DFT results

GaN (10-10) slab with every top Ga bonded to one OH and every top N to one H, after swapping 2.0 OH/nm² for F, 0.99 nm² supercell
functional: r²SCAN+rVV10
number of broken back bonds in the cell: 0

hydroxylated monoclinic HfO2 (-111) facet with 2.3 terminal OH and 2.3 μ-OH groups per nm², Hf atom (bonded to 10 C and 2 Cl, and to O of the surface) of intact adsorbed HfCp2Cl2, coverage 0.76 × 10¹⁴ cm⁻²
functional: HSE06 ΔSCF on r²SCAN+rVV10 geometries
remark: not checked against measurements; less sure for a transition metal in a compound
core-level Hf 4f7/2 binding-energy shift (relative to Hf bonded to 2 Cl and 10 C in gaseous HfCp2Cl2): -0.52 eV

reaction Rh(cod)(Cp)* + O* → Rh(cyclo[CCH2CH2CHCHCH2CH2CH])(Cp)* + OH* on Rh(211) precovered with 7.9 O per nm², 1.78 nm² cell, cod: 1,5-cyclooctadiene
functional: RPBE//rev-vdW-DF2
remark: the surface itself rearranges; the layer rearranges into a higher form than its reference, and a lower one may exist; an adsorbate's ring lies on the surface, and has nearly left its metal; the barrier may be too high, as the path starts above the reactants' lowest state
activation barrier from the separately adsorbed reactants: 0.98 eV

Te-site-doped ZnTe (F-43m) with 2.8×10²⁰ I atoms per cm³ (1.56% of that sublattice), periodic dopant array, charge state q = 0, cell fixed to the undoped r2SCAN+rVV10 lattice, no SOC
functional: TASK on r²SCAN geometries
remark: not checked against measurements
Fermi level above the conduction band edge (undoped host with as many electrons in rigid bands): 0.389 eV
density of states at the Fermi level (undoped host with as many electrons in rigid bands): 2.8e+21 per eV per cm³